At the level of a mean-field microkinetic model on RPBE//rev-vdW-DF2 (worse than guessing on published processes), thermal ALD of Pt on Pt(111) from Pt(MeCp)(CH3)3, then O2, then NH3 (doses: 10 Pa for 2 s then 100 Pa for 10 s then 100 Pa for 10 s, with 5 s purges) (remark: this model missed its lab check; the model has no sink for the precursor's carbon, so any that stays limits growth; no growth of Pt; that may be false, as this functional puts deposition too far uphill) shows a net Pt growth per cycle (100 °C) of 0.00 atoms/nm² and a net Pt growth per cycle (200 °C) of 0.00 atoms/nm².